formula, case, theory, remark, net s spin on the atom (in its PAW sphere) [electrons], net p spin on the atom (in its PAW sphere) [electrons]
amorphous phase of InGaZnO4 (3 K/ps quench), "O atom (neighbours In at 2.08 Å (which has 5 O), Zn at 2.10 Å (5 O), In at 2.13 Å (5 O); 2.58 Å from the defect) at an O vacancy (charge +1; the missing O was bonded to 2 In, 1 Ga and 1 Zn; nearest metals Zn at 1.8 Å, In at 2.0 Å, Ga at 2.1 Å, In at 3.1 Å and Ga at 3.6 Å)", HSE06 on r2SCAN geometries, a learned potential made the glass; it may ionize in a larger cell; this form is never the stable one in HSE06, 0.004, 0.055